{"compound": "the hcp Ti(0001) / fcc Ir(111) junction", "system": "listed from the bottom up, matched at 13:16 surface cells, strained by up to 1.4%, each crystal's close-packed rows turned from the last one's by 14°", "method": "r²SCAN", "remark": "this method missed its lab check; an idealized interface", "W_ad (Ir on Ti) [J/m²]": 5.62}
{"compound": "amorphous SiO2 with 4.1 OH per nm²", "system": "reaction O-H* + Hf(NEtMe)4 → O-Hf(NEtMe)3* + HNEtMe (Hf(NEtMe)4 = tetrakis(ethylmethylamido)hafnium) at a full inhibitor layer of butylphosphonic acid (bound by BuPO3H2 + OH* → PC4H10O3* + H2O; 3.4 per nm²), less one molecule per cell,, 1.45 nm² cell", "method": "HSE06-D3(BJ)//r2SCAN+rVV10", "remark": "not checked against measurements; one patch of a glass that a learned potential made; the separated products may be too high; the slab has a lower form", "ΔE, separated reactants → separated products [eV]": -1.04}
{"compound": "anatase-phase TiO2", "system": "epitaxial (001) film, +2% in-plane biaxial strain, I41/amd symmetry", "method": "r2SCAN+rVV10", "remark": "not checked against measurements", "⟨Ti–X⟩ bond length [angstrom]": 1.959, "shortest Ti–ligand distance [angstrom]": 1.958, "effective coordination number (ECN) of titanium": 6, "max. Ti displacement from ideal site [angstrom]": 0.00, "max. O displacement from ideal site [angstrom]": 0.03}
{"compound": "interstitial Ga in phosphosilicate glass, one P to every eight Si", "system": "charge state q = +1, arithmetic mean over cells", "method": "r²SCAN", "remark": "the glass is a bond-switching model", "Bader atomic charge of Ga at the migration starting point [e]": 0.87, "net magnetic moment (spin) before the hop [μ_B]": 0, "d_NN(Ga) in the initial state of migration [angstrom]": 2.08, "elastic strain energy of the glass network at the start of migration [eV]": 0.43}
{"compound": "HfZrO4", "space_group": "Pc", "system": "Si on Hf's site next to interstitial H, polar orthorhombic phase, Hf and Zr in alternate (001) planes, charge +1, C1 symmetry, atom: the defect's H, with 1 O and 1 Zr as neighbours", "method": "r²SCAN", "remark": "the structure may be metastable in r2SCAN", "largest eigenvalue of the on-site force-constant matrix (all other atoms held fixed) [eV/Å²]": 43.3, "intermediate principal value of the onsite force-constant tensor Φ_ii (all other atoms clamped) [eV/Å²]": 4.81, "smallest eigenvalue of the on-site force-constant matrix with all other atoms held fixed [eV/Å²]": 1.12, "H − D isotopic difference in harmonic zero-point vibrational energy (ZPVE) [meV]": 90}
{"compound": "germanium", "space_group": "Fd-3m, cubic", "system": "B_Ge at the ESF on the (111) plane, q = 0, including its carrier, as in heavily doped material", "method": "r2SCAN (VASP)", "V_rel (far from the fault) [Å³]": -22.4}
{"compound": "SnZnBa", "space_group": "P63/mmc, hexagonal", "system": "relaxed using the r2SCAN functional", "method": "HSE06 + Boltzmann transport with a constant mean free path", "remark": "the same calculation in r2SCAN missed its lab check; the mean Hall coefficient's sign depends on the scattering that is assumed; so anisotropic that a polycrystal's value can lie far from the mean", "ordinary R_H (B ∥ a, B → 0, 295 K) [×10⁻¹⁰ m³/C]": -59.9, "R_H (ordinary, B → 0, B ∥ c, T = 295 K, negative if electron-like) [×10⁻¹⁰ m³/C]": 23.1, "ordinary Hall coefficient R_0 in the weak-field limit at 295 K, averaged over directions (negative for electron-like carriers) [×10⁻¹⁰ m³/C]": -32.2}
{"compound": "bare Si(100), with buckled dimers (p(2×2))", "system": "one impact of a neutral 5 eV Cl atom, incident along the normal, on a line that passes 1.79 Å from Si at the top and 0.84 Å from Si 1.4 Å below the top, slab at 0 K", "method": "r2SCAN molecular dynamics", "remark": "not checked against measurements; one trajectory, not a mean", "relaxed depth of the Cl that stays (below the host's highest atom, negative above it) [Å]": -1.6, "number of the slab's bonds left broken (between the atoms that remain, after relaxing)": 0.00}